O interstitial in amorphous In-Ga-Zn-O (In:Ga:Zn = 1:3:2), at a site where it rests at charge 0 as a peroxide ion, with O bonded to Zn at 1.98 Å, Zn at 2.07 Å, and O bonded to Ga at 1.85 Å, Ga at 2.13 Å
functional: r2SCAN meta-GGA
remark: a learned potential made the glass; not checked against measurements, and a related check on crystals missed; the RPA puts such levels lower in energy; one site in one model; includes a lasting rearrangement of the glass
trap depth E$_{c}$ − E$_{t}$ (0/2−): 0.97 eV

N_O in amorphous In-Zn oxide (In:Zn = 2:1), at an O site originally bonded to In at 2.10 Å, In at 2.18 Å, In at 2.26 Å, In at 2.26 Å
functional: r2SCAN meta-GGA
remark: a learned potential made the glass; not checked against measurements, and a related check on crystals missed; the RPA puts such levels lower in energy; one site in one model
trap depth E$_{c}$ − E$_{t}$ (1+/1−): -0.07 eV

an interstitial O2 molecule in amorphous In-Ga-Zn oxide (In:Ga:Zn = 2:1:1), at a site beside a void where it rests at charge 0 as a triplet O2 molecule, with O bonded to no metal, and O bonded to no metal
functional: HSE06 (relaxed in HSE06)
remark: a learned potential made the glass; not checked against measurements, and a related check on crystals missed; one site in one model
trap depth E$_{c}$ − E$_{t}$ (0/2−): -0.02 eV
trap depth E$_{c}$ − E$_{t}$ (0/1−): 0.21 eV
trap depth E$_{c}$ − E$_{t}$ (1−/2−): -0.25 eV

F on O's site in amorphous In-Ga-Zn oxide (In:Ga:Zn = 3:2:1), at an O site originally bonded to Ga at 1.84 Å, In at 2.08 Å, In at 2.11 Å
functional: HSE06 hybrid DFT
remark: a learned potential made the glass; not checked against measurements; one site in one model; includes a lasting rearrangement of the glass
trap depth E$_{c}$ − E$_{t}$ (1+/1−): -1.02 eV

interstitial H in amorphous In-Ga-Zn oxide (In:Ga:Zn = 5:1:6), 162-atom sample no. 3
functional: HSE06 (relaxed in HSE06)
remark: a learned potential made the glass; not checked against measurements; the RPA puts such levels lower in energy
charge transition level ε(+1/-1) below the CBM using the lowest-energy site of each charge state (-1 state restricted to the hydride): -1.05 eV
energy of the conduction band minimum relative to the (+1/-1) transition level, between each charge state's most favourable site: -0.71 eV

interstitial H in amorphous Ga-Zn oxide (Ga:Zn = 1:5), 150-atom sample no. 7
functional: HSE06 (relaxed in HSE06)
remark: a learned potential made the glass; not checked against measurements; the RPA puts such levels lower in energy
charge transition level ε(+1/-1) below the CBM using the lowest-energy site of each charge state (-1 state restricted to the hydride): -0.62 eV
energy of the conduction band minimum relative to the (+1/-1) transition level, between each charge state's most favourable site: -0.44 eV

single N-for-O substitution in an amorphous oxide with cation composition In:Ga:Zn = 5:1:3, at an O site originally bonded to In at 2.07 Å, Zn at 2.15 Å, In at 2.23 Å, In at 2.34 Å
functional: HISS
remark: a learned potential made the glass; not checked against measurements, and a related check on crystals missed; a single hole may be bound too weakly; one site in one model; may include the glass's own relaxation
trap depth E$_{c}$ − E$_{t}$ (1+/0): 1.26 eV
trap depth E$_{c}$ − E$_{t}$ (0/1−): 0.33 eV
trap level E$_{t}$ − E$_{v}$ (1+/0): 1.86 eV
trap level E$_{t}$ − E$_{v}$ (0/1−): 2.79 eV

oxygen vacancy in amorphous In–Ga–Zn–O (In:Ga:Zn = 1:2:1), 171-atom sample no. 4
functional: r2SCAN meta-GGA
remark: a learned potential made the glass; not checked against measurements; the RPA puts such levels lower in energy
energy of the conduction band minimum relative to the (+2/0) transition level, between each charge state's most favourable site: -0.46 eV

H interstitial in amorphous In-Ga-Zn-O (In:Ga:Zn = 10:1:1), mean over samples
functional: r2SCAN meta-GGA
remark: a learned potential made the glass; not checked against measurements; the RPA puts such levels lower in energy; some of its traps are shallow in r2SCAN, and may ionise in a larger cell
energy of the conduction band minimum relative to the (+1/-1) transition level, between each charge state's most favourable site: -1.20 eV

Cl on O's site in amorphous InGaZnO4 (cooled at 270 K/ps), at an O site originally bonded to Ga at 1.90 Å, Ga at 2.04 Å, In at 2.12 Å, In at 2.30 Å
functional: HSE06 hybrid DFT
remark: a learned potential made the glass; not checked against measurements; one site in one model; includes a lasting rearrangement of the glass
trap depth E$_{c}$ − E$_{t}$ (1+/1−): -0.76 eV

O_i in a-In-Zn-O (In:Zn = 1:1), at a site where it rests at charge 0 as a peroxide ion, with O bonded to Zn at 2.12 Å, In at 2.19 Å, and O bonded to In at 2.25 Å, In at 2.34 Å, In at 2.55 Å
functional: DD-PBE0
remark: a learned potential made the glass; not checked against measurements, and a related check on crystals missed; one site in one model; includes a lasting rearrangement of the glass
trap depth E$_{c}$ − E$_{t}$ (0/2−): 0.67 eV
trap level E$_{t}$ − E$_{v}$ (0/2−): 1.93 eV

interstitial H in amorphous Ga-Zn oxide (Ga:Zn = 1:2), 156-atom sample no. 5
functional: HSE06 hybrid DFT
remark: a learned potential made the glass; not checked against measurements; the RPA puts such levels lower in energy
charge transition level ε(+1/-1) below the CBM using the lowest-energy site of each charge state (-1 state restricted to the hydride): -0.16 eV
energy of the conduction band minimum relative to the (+1/-1) transition level, between each charge state's most favourable site: -0.06 eV

B-site W substitutional in a freestanding hexagonal BN sheet
functional: r2SCAN+rVV10+SOC
remark: the conduction band edge is a weakly bound state; such values missed their lab check
trap depth E$_{c}$ − E$_{t}$ (2+/1+): 6.72 eV
trap depth E$_{c}$ − E$_{t}$ (1+/0): 4.24 eV
trap depth E$_{c}$ − E$_{t}$ (0/1−): 0.62 eV

self-trapped holes (a peroxide at charge +2) in amorphous Ga2O3, on atoms within a few Å of an O site at the top of the valence band, originally bonded to Ga at 1.76 Å, Ga at 1.83 Å
functional: DD-PBE0
remark: a learned potential made the glass; not checked against measurements, and a related check on crystals missed; one site in one model
trap depth E$_{c}$ − E$_{t}$ (2+/0): 2.76 eV
trap level E$_{t}$ − E$_{v}$ (2+/0): 1.97 eV

O interstitial in amorphous In-Ga-Zn-O (In:Ga:Zn = 3:1:1), at a site where it rests at charge 0 as a peroxide ion, with O bonded to Zn at 1.96 Å, In at 2.22 Å, In at 2.26 Å, and O bonded to Ga at 2.03 Å, Zn at 2.05 Å, In at 2.59 Å
functional: HISS
remark: a learned potential made the glass; not checked against measurements, and a related check on crystals missed; a single hole may be bound too weakly; one site in one model; a lower form of another sort isn't counted
trap depth E$_{c}$ − E$_{t}$ (0/1−): 1.04 eV
trap depth E$_{c}$ − E$_{t}$ (1−/2−): 1.60 eV
trap level E$_{t}$ − E$_{v}$ (0/1−): 2.07 eV
trap level E$_{t}$ − E$_{v}$ (1−/2−): 1.52 eV

Cl_O in amorphous Ga-Zn oxide (Ga:Zn = 1:1), at an O site originally bonded to Ga at 1.92 Å, Ga at 1.96 Å, Zn at 2.00 Å, Zn at 2.21 Å
functional: HSE06 (relaxed in HSE06)
remark: a learned potential made the glass; not checked against measurements; one site in one model; the ion has left its site, so it's more like an interstitial near a neutral vacancy; includes a lasting rearrangement of the glass
trap depth E$_{c}$ − E$_{t}$ (1+/1−): -0.19 eV